DFT results

We ran r2SCAN on AcBrF2 (Cmcm) and found that its electron density of states mass is 0.40 m_e, its effective density of conduction states at 300 K is 6.5e+18 per cm³, its distance to the next conduction band is 0.57 eV, its hole mass is 2.3 m_e, its hole density of states mass is 7.4 m_e and its effective density of valence states at 300 K is 5.1e+20 per cm³.

We ran r2SCAN shifted to the HSE06 gap on Cs2Sc2Sb2O7 (P-3m1) and found that its refractive index at 589 nm (across c) is 1.82 and its refractive index at 589 nm (along c) is 1.78.

We ran r2SCAN+U+rVV10 on Rb2MnI4 (P21/m) and found that its sizes of spin moments (with spin-orbit coupling, Mn) is 4.49 μB.

We ran r2SCAN+rVV10 on CsTlHfCl6 (P-31c) and found that its calculated band gap is 4.37 eV.